formula, space group, case, method, substitutional energy [eV]
Fe2SrPAs, I4mm, "gallium substitutional on arsenic, 1 in 5", PET-OMat-S (machine-learned potential), 1.17